| Compound | Symmetry | Case | Method | Remark | Result |
|---|---|---|---|---|---|
| α-Al2O3 | - | chlorine dopant on an oxygen site paired with a magnesium dopant on an aluminum site, q = 0 | DFT-r2SCAN | - | net Bader charge of one aluminum atom located 3.0 Å from the centre of the defect 2.49 e; 2-atom average of the O net atomic charge (Bader) at 3.3 Å from the defect center -1.67 e; net Bader charge of one aluminum atom located 3.4 Å from the centre of the defect 2.51 e; net Bader charge of one oxygen atom located 3.6 Å from the centre of the defect -1.67 e; net Bader charge of one oxygen atom located 3.8 Å from the centre of the defect -1.67 e; net Bader charge of one aluminum atom located 4.4 Å from the centre of the defect 2.51 e |
| nickel silicide Ni2Si | #62 | vacancy-assisted aluminum migration, substitutional on the Ni site, paired with a Ni vacancy, b < a < c setting | DFT-r2SCAN | - | QTAIM (Bader) net atomic charge of Al at the saddle point 2.22 e; magnetic moment of Al at the transition state 0 μ_B; relaxation volume at the saddle point 3.2 Å3; closest Al-Ni contact in the saddle-point configuration 2.39 Å; closest Al-Si contact in the saddle-point configuration 2.51 Å |
| molybdenum silicide MoSi2 | #139 | (001) cleavage with Al replacing Si atoms at the fracture plane, C11b structure, 2.44 Al per nm² or 1 per 4 primitive cells of the plane, neutral cell, cut between atomic planes 1.33 Å apart, with Si outermost on both sides, with Al in the crystal before cleaving | DFT-r2SCAN | - | Bader charge on Al 1.88 e; closest Al-Si contact 2.593 Å; out-of-plane expansion at the sheet 0.05 Å |
| rhombohedral LaAlO3 | #167 | tin dopant on an aluminum site, charge -1, atom: Al with 6 O at 1.79 to 1.94 Å, 3.7 Å from the defect | DFT-r2SCAN | - | net Bader charge on Al in the ground state 2.51 e; Al Bader charge variation ΔQ with respect to the perfect lattice -0.01 e |
| aluminum nitride AlN | - | beryllium dopant on an aluminum site paired with a germanium dopant on an aluminum site, q = 0 | DFT-r2SCAN | - | net Bader charge of one aluminum atom located 3.8 Å from the centre of the defect 2.41 e; 2-atom average of the Al net atomic charge (Bader) at 4.0 Å from the defect center 2.41 e; 2-atom average of the Al net atomic charge (Bader) at 4.3 Å from the defect center 2.41 e |
| clean Al(111) surface | - | surface Al atom (bonded to 6 Al, and to Cl of the adsorbate; 0.3 Å above the adsorbate-free surface's top heavy atom) beside the adsorbed product of the step TiCl4 → TiCl3* + Cl*, areal coverage of 0.91 per square nanometer | r²SCAN on r²SCAN+rVV10 geometries | the product may have lower forms | Al Bader charge (ground state) 0.83 e; Al Bader charge (core-hole state, incl. hole charge) -0.41 e |
| Mo(110)/a-Al2O3/Mo(110) | - | Al atom (bonded to 4 O at 1.75 to 1.82 Å; 3.1 Å into the amorphous Al2O3 from the electrode's outer plane) in a stack | DFT-r2SCAN | one small model of the interface; the stack has a lower, rebuilt form | Al Bader charge (ground state) 2.59 e; number of extra electrons on the core-ionised atom in bands within approximately 1 eV of the Fermi level 0.00 |
| bare (001) surface of monoclinic HfO2 | - | Al atom (bonded to 3 Cl, and to 2 O of the surface) of intact adsorbed AlCl3, areal coverage of 0.95 per square nanometer | r²SCAN on r²SCAN+rVV10 geometries | the surface is metastable, as it has a lower form; at best metastable, as a reacted form is lower | Al Bader charge (ground state) 2.44 e; Al Bader charge (core-hole state, incl. hole charge) 2.70 e; change in adsorbate Bader electron population from the ground state to the core-hole state (overestimates electron transfer) 0.34 |
| α-quartz SiO2 | - | aluminum dopant on a silicon site paired with an interstitial sodium atom, charge 0, atom: Al with 4 O at 1.70 to 1.77 Å, part of the defect | DFT-r2SCAN | - | net Bader charge on Al in the ground state 2.51 e |
| HfZrO4 | Pc | Al on Zr's site next to Ta on Hf's site, polar orthorhombic phase, Hf and Zr in alternate (001) planes, charge 0, atom: Al with 6 O at 1.90 to 2.10 Å, part of the defect | DFT-r2SCAN | - | net Bader charge on Al in the ground state 2.52 e |